When ZnS (zinc blende, F-43m) is measured, the formation enthalpy is -49.2 kcal/mol (298 K). DFT-PBE gives wurtzite ZnS [P6<sub>3</sub>mc, #186] a formation energy per atom of -0.82 eV atom⁻¹.
r2SCAN+rVV10 predicts that Ta<sub>4</sub>Ni<sub>5</sub>Ge<sub>5</sub> [I-4, #82] has a formation energy per atom of -0.35 eV atom⁻¹.
DFT (r2SCAN) gives Cs<sub>2</sub>LiGaF<sub>6</sub> [P-3m1, #164] a formation energy per atom of -3.08 eV atom⁻¹.
DFT (r2SCAN) predicts that Na<sub>3</sub>Ru<sub>4</sub>Ge<sub>4</sub> [I-43m, #217] has a formation energy per atom of -0.15 eV atom⁻¹.
r2SCAN+rVV10 gives TlCu3S8 [R-3] a formation energy per atom of -0.18 eV atom⁻¹.
DFT (r2SCAN) predicts that NbVNi [R-3m] has a formation energy per atom of -0.18 eV atom⁻¹.
r2SCAN+U predicts that Mg<sub>2</sub>Ni<sub>2</sub>MnF<sub>10</sub> [P4<sub>2</sub>/mnm, #136] has a formation energy per atom of -3.05 eV atom⁻¹.
DFT-PBE gives BeWN<sub>2</sub> [R3m, #160] a formation energy per atom of -0.76 eV atom⁻¹.